zinc-blende GaAs in F-43m, Sb on As's site, neutral by r²SCAN → nearest-neighbor Sb–Ga distance (4 Ga atoms) 2.59 Å, Sb–Ga stretching force constant for the 4 nearest Ga neighbors 6.5 eV/Å²